We ran RPBE on r²SCAN geometries on the Ga PKA in gallium monophosphide (GaP) (space group F-43m) (primary knock-on atom with 4 bonds to P, initial kinetic energy 13.1 eV, directed along [0.27 -0.77 1], 48° from head-on with a bonded neighbor, aimed 0.9 Å wide of the Ga atom 3.8 Å ahead, one 144-atom simulation at 0 K) (remark: not checked against measurements) and found that its stored defect energy after relaxation is 5.65 eV.
When the N PKA in boron nitride (BN) (space group F-43m) (PKA bonded to 4 B, 184-atom supercell, T = 0 K, recoil about 3° off [111] and 68° from the direction to a bonded neighbor, impact parameter 0.2 Å with the B atom 4.7 Å ahead, single trajectory at a PKA energy of 32.6 eV) is calculated with PBEsol on r²SCAN geometries (remark: not checked against measurements), the stored defect energy after relaxation is 13.91 eV.